First-principles data

According to GGA-PBE, the (001) BaIr₂B₂ surface [#139] has a specific surface energy of 0.78 J m⁻². According to r²SCAN, the (118) ZrIr₅AuAl₃ surface [#139] has a specific surface energy of 2.24 J m⁻². According to r²SCAN, the (0001) Zr₂AsS₂ surface [#166] has a specific surface energy of 0.04 J m⁻². According to r²SCAN, the (111) MgPt₂TiO₄ surface [#12] has a specific surface energy of 0.95 J m⁻². At the r²SCAN+rVV10 level, the (0001) CsPd₃Bi₂ surface [#166] (another cut) shows a specific surface energy of 0.44 J m⁻². At the r²SCAN+rVV10 level, the (100) GeS₂-II surface shows a specific surface energy of 0.69 J m⁻². According to r²SCAN+rVV10, the (101̄1) 4H-PbI₂ surface has a specific surface energy of 0.26 J m⁻². According to r²SCAN+rVV10, the (0001) surface of LiTlO2 [R-3m] has a specific surface energy of 0.77 J m⁻². According to r²SCAN+rVV10, the (0001) LiTl₂BO₃ surface [#146] has a specific surface energy of 0.13 J m⁻². At the r²SCAN+rVV10 level, the (011̄2) BaGaSnH surface [#156] (remark: may be polar) shows a specific surface energy of 0.88 J m⁻². At the GGA-PBE level, the (111) LiIrAl₂ surface [#225] (another cut) shows a specific surface energy of 1.25 J m⁻². According to GGA-PBE, the (111) ZrW surface [#221] has a specific surface energy of 2.04 J m⁻². According to r²SCAN, the (110) surface of HfPt2 [I4/mmm] has a specific surface energy of 1.53 J m⁻². According to GGA-PBE, the (101̄1) LaGa₂ surface [#191] has a specific surface energy of 0.87 J m⁻². At the r²SCAN level, the (001) surface of BaPt3Al4 [P4/mmm] shows a specific surface energy of 0.86 J m⁻². At the r²SCAN+rVV10 level, the (331) half-Heusler YbAuBi surface shows a specific surface energy of 0.97 J m⁻². According to r²SCAN+rVV10, the (0001) CaSn₂Cl₆ surface [#166] has a specific surface energy of 0.09 J m⁻². According to r²SCAN, the (0001) surface of HfAuGa [P-6m2] has a specific surface energy of 1.69 J m⁻². At the r²SCAN+rVV10 level, the (100) LuRhPo surface [#216] shows a specific surface energy of 1.26 J m⁻². According to r²SCAN, the (0001) hexagonal MgB₂ surface has a specific surface energy of 2.11 J m⁻². According to r²SCAN, the (112) Au₂Hg₂Pb surface [#139] (remark: perhaps lowered by a distortion) has a specific surface energy of 0.40 J m⁻². According to r²SCAN, the (001) surface of CaBeSi [I41md] has a specific surface energy of 1.25 J m⁻². According to r²SCAN, the (10-11) surface of BaPt3 [R-3m] has a specific surface energy of 1.15 J m⁻². At the r²SCAN level, the (101̄1) Ba₂Pt₂H surface [#187] (remark: perhaps lowered by a distortion) shows a specific surface energy of 0.66 J m⁻².